compound	space group	functional	remark	electronic permittivity εel	experimental value
ZnS	F-43m, cubic	r2SCAN meta-GGA	a coarse k-mesh leaves it low	5.4	electronic permittivity 5.13 (cubic)
CdS	P63mc, hexagonal	r2SCAN meta-GGA	a coarse k-mesh leaves it low	5.3	CdS (wurtzite, P63mc): electronic permittivity 5.2 (298 K)
CuBSe2	I-42d, tetragonal	r2SCAN meta-GGA	a coarse k-mesh leaves it low	8.5	-
GaInP2	P-4m2, tetragonal	r2SCAN meta-GGA	a coarse k-mesh leaves it low	9.3	-
AlAgS2	I-42d, tetragonal	r2SCAN meta-GGA	a coarse k-mesh leaves it low	5.2	-